compound & space group & system & method & result \\
\hline
Bi2SbGaTe6 & Cm & sheet, 2 layers & rev-vdW-DF2 & avg. NN distance rNN 2.945 Å; separation of the outermost nuclei along the surface normal 17.83 Å; average layer-to-layer distance 10.22 Å \\
KAg2SbTe4 & I-42m & (100) slab, 14.6 Å film & PBEsol & avg. NN distance rNN 2.795 Å; film thickness (nucleus to nucleus) 13.94 Å; minimum nearest-neighbour distance 2.657 Å \\
GeBiSbTe4 & R3m & sheet, 2 layers & rev-vdW-DF2 & avg. NN distance rNN 3.007 Å; separation of the outermost nuclei along the surface normal 25.11 Å; average layer-to-layer distance 13.94 Å \\
As2S3 & P21/c & sheet, 2 layers & PBE+D3(BJ) & avg. NN distance rNN 2.286 Å; separation of the outermost nuclei along the surface normal 7.577 Å; average layer-to-layer distance 4.736 Å \\
Sn2SSe & R-3m & (11-20) surface, 6.2 Å film & PBEsol & avg. NN distance rNN 2.791 Å; film thickness (nucleus to nucleus) 3.952 Å; minimum nearest-neighbour distance 2.714 Å \\
Ru3Rh4 & C2/m & (100) slab, 13.4 Å film & PBE & avg. NN distance rNN 2.627 Å; film thickness (nucleus to nucleus) 12.40 Å; minimum nearest-neighbour distance 2.543 Å \\
MgCd3 & - & (111) film, about 10 Å thick, with Zn for the outermost Cd & PBE & avg. NN distance rNN 2.959 Å; separation of the outermost nuclei along the surface normal 7.747 Å; substituent–host nearest-neighbor distance in the film 3.000 Å \\
GaP & - & (110) film, about 10 Å thick, with Sb for the outermost P & PBEsol & avg. NN distance rNN 2.370 Å; separation of the outermost nuclei along the surface normal 8.877 Å; substituent–host nearest-neighbor distance in the film 2.541 Å \\